DFT results

formula	space group	case	theory	remark	result
Si (silicon)	Fd-3m	Hf dopant on the Si lattice site at the positive (interstitial) Frank partial, Burgers vector 1/3⟨111⟩, line along ⟨110⟩, fault plane (111), core structure: 5/7 ring, with every atom fourfold, one defect per 15.4 Å of line	DFT (r2SCAN)	-	distance from Hf to its nearest atom (in the bulk, charge 0) 2.58 Å; Löwdin charge of Hf (in the bulk, charge 0) 0.87 e; relaxation volume (in the bulk, charge 0) 14.7 Å³
an extra Hf atom in amorphous InGaZnO4	-	charge +4, mean over cells' lowest sites	DFT (r2SCAN)	this method missed its lab check; a learned potential made the glass	distance from Hf to its nearest atom 2.01 Å